First-principles data

cyclo[CH(SiH)CHCHCHCH] on Mo/Si-terminated (110)-oriented tetragonal MoSi2 by rev-vdW-DF2 => longest C–C bond in the adsorbed species 1.54 Å